Computed values

* Hf2VC3 (space group P-3m1, No. 164), Ge-for-C substitution (Ge_C) (next to 3 Hf and 3 V), on 1 of 12 sublattice sites: HSE06 (remark: doubtful: it includes the strain energy of another functional's geometry) substitution energy 2.1 eV
* PdZrWSe6, As-for-Se substitution (AsSe) (site 4 of 6) in a sheet, on 1 of 18 sublattice sites: HSE06 substitution energy 0.6 eV